{"formula": "amorphous Al2O3 surface with an OH density of 7.2 nm⁻²", "case": "reaction acetone → acetone* (bound by its C and its O), 1.11 nm² cell", "xc": "rev-vdW-DF2//r²SCAN+rVV10", "remark": "not checked against measurements; one patch of a glass that a learned potential made; the slab has a lower form", "ΔE, separated reactants → adsorbed products, annealed surface [eV]": -0.70}
{"formula": "reaction Cu(CF3C(O)CC(CF3)O)(vtms)* → Cu(vtms)* + CF3C(O)CC(CF3)O* on Cu(111)", "case": "vtms: vinyltrimethylsilane, SiC5H12", "xc": "RPBE//rev-vdW-DF2", "remark": "this method puts whole depositions too far uphill", "energy of reaction with all species adsorbed separately [eV]": -0.13}